DFT (PBEsol) gives PbZnSSe in R3m, No. 160 a mean atomic volume of 22 Å^3/atom.

Stillinger-Weber (force field) predicts that ZnHgSe2 in P3m1, No. 156 (+2% uniaxial strain along [0001], other dimensions held) (remark: without LO-TO splitting) has a top zone-centre optical mode of 310 cm⁻¹.